Simulation summary

With r2SCAN+U, we obtain for Ba₃O₉TaTi₂ in P3̄m1 a mean net atomic charge of Ba from Bader analysis of 1.57 e, a mean net atomic charge of Ti from Bader analysis of 2.24 e, a mean net atomic charge of Ta from Bader analysis of 2.92 e and a mean net atomic charge of O from Bader analysis of -1.35 e.